DFT results

crystal  space group  functional  bulk modulus [GPa]
Na$_3$TaO$_4$  I$\bar{4}$2m  MACE-MPA-0 (machine-learned potential)  43
In$_2$GaBP$_4$  I$\bar{4}$2m  PET-OMAD-S (machine-learned potential)  83